Simulation summary

[r²SCAN] Hf3Pt4Si4 (Immm): electrons per atom (filled shells, Hf 5d) = 3.1, band centre from the Fermi level (filled shells, Hf 5d) = -3.22 eV, electrons per atom (filled shells, Pt 5d) = 8.9, band centre from the Fermi level (filled shells, Pt 5d) = -4.84 eV, electrons per atom (filled shells, Si 3p) = 3.0, band centre from the Fermi level (filled shells, Si 3p) = -4.70 eV
[r2SCAN+rVV10] Ca3PdSn3Bi2 (P-62m): electrons per atom (filled shells, Pd 4d) = 9.4, band centre from the Fermi level (filled shells, Pd 4d) = -3.44 eV, electrons per atom (filled shells, Sn 5s) = 1.6, band centre from the Fermi level (filled shells, Sn 5s) = -7.09 eV, electrons per atom (filled shells, Sn 5p) = 2.9, band centre from the Fermi level (filled shells, Sn 5p) = -2.89 eV
[r²SCAN] HgCrPoO6 (C2/c): electrons per atom (filled shells, Hg 5d) = 9.7, band centre from the valence band top (filled shells, Hg 5d) = -5.68 eV, electrons per atom (filled shells, Cr 3d) = 3.9, band centre from the valence band top (filled shells, Cr 3d) = -4.58 eV, electrons per atom (filled shells, Po 6p) = 1.6, band centre from the valence band top (filled shells, Po 6p) = -4.86 eV
[r²SCAN] Ti2Nb5Mo (I4/mmm): electrons per atom (filled shells, Ti 3d) = 2.8, band centre from the Fermi level (filled shells, Ti 3d) = -1.16 eV, electrons per atom (filled shells, Nb 4d) = 4.3, band centre from the Fermi level (filled shells, Nb 4d) = -1.75 eV, electrons per atom (filled shells, Mo 4d) = 5.3, band centre from the Fermi level (filled shells, Mo 4d) = -1.99 eV